Ba2ZnMoO6 [Fm-3m], (110) surface, ending in 2 O over Ba2ZnMoO2 / r2SCAN / calculated gap at face: 2.07 eV